First-principles data

r2SCAN gives Ba3Rh2O9 in R-3c a V/N of 14.3 Å³/atom.